DD-r2SCAN gives N<sub>O</sub>-Cl<sub>O</sub> in sapphire (aluminium oxide) (energetically preferred configuration in each charge state) (remark: the supercell may bias an open shell's anisotropy; not checked against measurements) a lowest principal value of the defect elastic dipole, q = +1, Fermi energy at the valence-band maximum (expansion positive) of 16.3 eV, an elastic dipole P<sub>mid</sub> (intermediate eigenvalue, positive for outward expansion of the crystal), charge +1, E<sub>F</sub> = VBM of 20.2 eV and a highest elastic dipole principal value for the defect with charge +1, Fermi level at the top of the valence band (expansion positive) of 33.2 eV.

HSE06 predicts that Mg<sub>Ga</sub>-Ca<sub>Ga</sub> in wurtzite gallium(III) nitride [#186] (energetically preferred configuration in each charge state) (remark: not checked against measurements) has a minimum principal component of the elastic dipole tensor for q = 0 (positive = expansive) of 13.4 eV, a middle principal value of the elastic dipole tensor P<sub>ij</sub> at q = 0 (positive = expands the crystal) of 19.8 eV and a P<sub>1</sub> in the 0 charge state (elastic dipole principal values ordered P<sub>1</sub> ≥ P<sub>2</sub> ≥ P<sub>3</sub>, positive for dilatation of the crystal) of 20.3 eV.

DD-r2SCAN predicts that Ti<sub>Si</sub>-P<sub>Si</sub> in beta-silicon nitride (energetically preferred configuration in each charge state) (remark: not checked against measurements) has a lowest principal value of the defect elastic dipole, q = +1, Fermi energy at the valence-band maximum (expansion positive) of 2.5 eV, an elastic dipole P<sub>mid</sub> (intermediate eigenvalue, positive for outward expansion of the crystal), charge +1, E<sub>F</sub> = VBM of 5.6 eV and a highest elastic dipole principal value for the defect with charge +1, Fermi level at the top of the valence band (expansion positive) of 10.5 eV.

HSE06 predicts that Mg on Si's site next to interstitial O in 4H-SiC [P63mc] (in its lowest form at each charge) (remark: not checked against measurements) has a lowest principal value of the defect elastic dipole, q = -1, Fermi energy at the valence-band maximum (expansion positive) of 16.3 eV, an elastic dipole P<sub>mid</sub> (intermediate eigenvalue, positive for outward expansion of the crystal), charge -1, E<sub>F</sub> = VBM of 18.0 eV and a highest elastic dipole principal value for the defect with charge -1, Fermi level at the top of the valence band (expansion positive) of 38.1 eV.

DD-r2SCAN gives V<sub>O</sub>-Ta<sub>Hf</sub> in ordered Hf<sub>0.5</sub>Zr<sub>0.5</sub>O<sub>2</sub> [#7] (chemically ordered alloy, most stable configuration at every charge state) (remark: the supercell may bias an open shell's anisotropy; not checked against measurements) a minimum principal component of the elastic dipole tensor for q = 0 (positive = expansive) of -7.5 eV, a middle principal value of the elastic dipole tensor P<sub>ij</sub> at q = 0 (positive = expands the crystal) of -4.2 eV and a P<sub>1</sub> in the 0 charge state (elastic dipole principal values ordered P<sub>1</sub> ≥ P<sub>2</sub> ≥ P<sub>3</sub>, positive for dilatation of the crystal) of -2.9 eV.

HSE06 gives Sc<sub>Al</sub>-Hf<sub>Al</sub> in wurtzite aluminum nitride [#186] (energetically preferred configuration in each charge state) (remark: not checked against measurements) a minimum principal component of the elastic dipole tensor for q = 0 (positive = expansive) of 19.0 eV, a middle principal value of the elastic dipole tensor P<sub>ij</sub> at q = 0 (positive = expands the crystal) of 22.4 eV and a P<sub>1</sub> in the 0 charge state (elastic dipole principal values ordered P<sub>1</sub> ≥ P<sub>2</sub> ≥ P<sub>3</sub>, positive for dilatation of the crystal) of 25.2 eV.

DD-r2SCAN gives S<sub>Si</sub>-In<sub>Si</sub> in diamond cubic silicon [#227] (energetically preferred configuration in each charge state) a lowest principal value of the defect elastic dipole, q = +1, Fermi energy at the valence-band maximum (expansion positive) of 6.1 eV, an elastic dipole P<sub>mid</sub> (intermediate eigenvalue, positive for outward expansion of the crystal), charge +1, E<sub>F</sub> = VBM of 6.7 eV and a highest elastic dipole principal value for the defect with charge +1, Fermi level at the top of the valence band (expansion positive) of 6.7 eV.

GGA-PBEsol predicts that interstitial Ti in rutile GeO2 [P42/mnm] (in the lowest form on its migration path) (remark: not checked against measurements) has a lowest principal value of the defect elastic dipole, q = +2, Fermi energy at the valence-band maximum (expansion positive) of 29.9 eV, an elastic dipole P<sub>mid</sub> (intermediate eigenvalue, positive for outward expansion of the crystal), charge +2, E<sub>F</sub> = VBM of 42.2 eV and a highest elastic dipole principal value for the defect with charge +2, Fermi level at the top of the valence band (expansion positive) of 42.7 eV.